{"formula": "rock-salt NbC", "sg": "Fm-3m", "case": "Cr substituting for Nb, 1 in 16", "xc": "hybrid DFT (HSE06)", "remark": "doubtful", "total magnetic moment per cell [μB]": 1.373}
{"formula": "beta-Al₂TiO₅", "sg": "Cmcm", "case": "Cr_Al, x_Cr = 8.33%", "xc": "DFT-PBEsol", "total magnetic moment per cell [μB]": 3, "largest atomic spin magnetic moment [μB]": 2.342}
{"formula": "pseudobrookite MgTi₂O₅", "case": "Ga_Mg, 1-in-6 replacement", "xc": "r²SCAN+D3(BJ)-ATM", "total magnetic moment per cell [μB]": 1, "largest atomic spin magnetic moment [μB]": 0.088}
{"formula": "Co2PdNi", "sg": "P-6m2", "case": "neutral C interstitial, 36-atom cell", "xc": "DFT (r2SCAN)", "remark": "doubtful", "total magnetic moment per cell [μB]": 42.66}
{"formula": "MgCd5S6", "sg": "P3m1", "case": "neutral Cd vacancy (site 3 of 5), 48-atom cell", "xc": "AK13", "total magnetic moment per cell [μB]": 1.926, "largest atomic spin magnetic moment [μB]": 0.315}
{"formula": "Cr2 Mn1 O8 Te1", "sg": "Cmmm", "case": "Va_O⁰ (next to 2 Cr and 1 Mn), 24 atoms per supercell", "xc": "HISS", "remark": "not the ground state", "total magnetic moment per cell [μB]": 18, "largest atomic spin magnetic moment [μB]": 3.365}
{"formula": "strontium calcium hafnium oxide Sr₃CaHf₄O₁₂", "sg": "Pm", "case": "Sc_Hf (site 2 of 2), 1-in-8 replacement", "xc": "DFT-PBEsol", "remark": "doubtful: the moment doesn't fit the electron count, so bands are partly filled on this k-mesh", "total magnetic moment per cell [μB]": 0.838, "largest atomic spin magnetic moment [μB]": 0.097}
{"formula": "francium thallium iodide FrTl₃I₄", "sg": "Cmmm", "case": "Cd_Tl (site 1 of 2), 1-in-12 replacement", "xc": "vdW-DF2", "total magnetic moment per cell [μB]": 1.01, "largest atomic spin magnetic moment [μB]": 0.304}
{"formula": "F2 K3 Na1 O6 P2", "sg": "P-3m1", "case": "Va_K⁰ (6-fold site), 28 atoms per supercell", "xc": "DFT (r2SCAN)", "remark": "doubtful: the moment doesn't fit the electron count, so bands are partly filled on this k-mesh", "total magnetic moment per cell [μB]": 0.750, "largest atomic spin magnetic moment [μB]": 0.120}
{"formula": "scheelite-type ScVO₄", "case": "Te_Sc, 1-in-10 replacement", "xc": "rev-vdW-DF2+U", "total magnetic moment per cell [μB]": 1, "largest atomic spin magnetic moment [μB]": 0.245}
{"formula": "Ta-Rh compound TaRh₇", "sg": "Fm-3m", "case": "Fe_Rh (next to 12 Rh), 1-in-28 replacement", "xc": "r²SCAN+rVV10", "remark": "doubtful", "total magnetic moment per cell [μB]": 0.579}
{"formula": "BaRuO4", "sg": "P21/c", "case": "N substituting for O (site 4 of 4), 1 in 16", "xc": "r²SCAN+rVV10", "total magnetic moment per cell [μB]": 7, "largest atomic spin magnetic moment [μB]": 0.914}